DFT results

cubic Ru2P (Fm-3m, no. 225) by DFT (PBEsol) => density of states within about 0.4 eV of the Fermi energy 1.121 states/eV per atom
orthorhombic La2Ni2Ga3Al (Cmmm, no. 65) by DFT (PBE) => formation energy from the elements -0.63 eV/atom
monoclinic TiSnSe4 (P2/m, no. 10), freestanding sheet, layer count 2 by DFT-LDA => E_vac − EF 5.91 eV
low quartz (SiO2), (0001)-oriented surface, 5.5 Å thick layer by DFT (PBE) => CBM depth below vacuum 4.87 eV [experimental value: SiO2 (amorphous): electron affinity 0.9 eV (300 K, approximate)]